K$_{2}$PmPuTe$_{4}$ (No. 10) by hybrid DFT (HSE06) (remark: 4f levels left out) → calculated band gap 1.84 eV
RbF·H$_{2}$O (No. 62) by DFT (r2SCAN) → shortest O–H distance 0.99 Å, shortest H–F distance 1.62 Å, shortest Rb–F distance 2.83 Å
Mg3Ag4Ga4 (C2/m) by DFT (r2SCAN) → mean atomic volume 17.8 Å^3/atom
β-quartz-type aluminium phosphate by DFT (r2SCAN) → E(VB) − E(VB−1) 0.00 eV
ScTiRh$_{2}$ (No. 123) by DFT (r2SCAN) → mean atomic volume 15.7 Å^3/atom
Li$_{2}$MnFe(BO$_{3}$)$_{2}$ (No. 9) by r2SCAN+U → heat of formation -2.34 eV/atom
FrNiAsO$_{4}$ (No. 148) by r2SCAN+U → heat of formation -1.63 eV/atom
K6InS4Cl (P63mc) by r2SCAN+rVV10 → energy above hull (E$_{hull}$) 0.0 meV/atom, crystal binding energy relative to isolated atoms 3.30 eV/atom, D$_{calc}$ 2.51 g/cm3
Rb$_{2}$ZrTiS$_{5}$ (No. 36) by r2SCAN+rVV10 → density-of-states mass of conduction electrons 8.9 m₀, 300 K effective density of conduction-band states N$_{C}$ 6.7e+20 cm^-3, energy separation between the two lowest conduction bands 0.00 eV, effective mass of a hole (m*$_{h}$) 7.9 m₀, hole DOS mass m$_{dh}$ 8.6 m₀, effective valence band density of states (300 K) 6.3e+20 cm^-3
NH4CdPO4·H2O (Pnma) by r2SCAN+rVV10 shifted to the HSE06 gap → index of refraction for a-polarized light (589 nm) 1.62, refractive index n$_{b}$ at 589 nm 1.62, index of refraction along c at a wavelength of 589 nm 1.64
YbTcRhSi$_{2}$ (No. 119) by DFT (r2SCAN) → electric field gradient V$_{zz}$ at Tc 8.35 ×10²¹ V/m², asymmetry parameter η of the Tc EFG tensor 0.01, magnitude of e²qQ/h at the Tc site 26.0 MHz, highest-frequency Tc NQR line 4.34 MHz, electric field gradient V$_{zz}$ at Rh 8.60 ×10²¹ V/m², asymmetry parameter η of the Rh EFG tensor 0.00
Co$_{2}$RuGa$_{3}$ (No. 123) by DFT (r2SCAN) → modulus of rigidity 100 GPa, E 253 GPa, Poisson coefficient 0.27, D$_{calc}$ 9.59 g/cm3, bulk modulus under hydrostatic loading 180 GPa, universal elastic anisotropy index 0.19